Simulation summary

Calculations on a chlorine interstitial (Cl<sub>i</sub>) in diamond cubic silicon (space group Fd-3m) (q = +1, point group C2) with DFT (r2SCAN) (remark: further local modes may be missing) yield a ⟨d(Cl–Si)⟩ (defect Cl, 2 neighbors, 64-site cell, 1 k-point) of 2.137 angstrom and a net spin magnetic moment of 0 Bohr magnetons.